r²SCAN ΔSCF on r²SCAN+rVV10 geometries gives a C atom (in C4H12NO3Si; bonded to 3 H and C; C-C 1.52 Å) of the adsorbed product of the step O-SiH2(NEt2)* + O3 → O-SiH2(NEtCHMe-OOOH)* (earlier: SiH2(NEt2)2 binds at O-H and loses NEt2 as HNEt2) on OH-terminated α-cristobalite SiO2(101) bearing 4.9 single Si–OH groups per square nanometer (adsorption density 0.61 nm⁻²) (remark: not checked against measurements; the product may have lower forms) a C 1s BE shift relative to C bonded to 3 H and C in isolated gas-phase BDEAS of -0.12 eV, an initial-state part of the C 1s shift (relative to C bonded to 3 H and C in gaseous SiH2(NEt2)2) of 0.48 eV and a final-state (screening) part of the C 1s shift (relative to C bonded to 3 H and C in gaseous SiH2(NEt2)2) of -0.60 eV.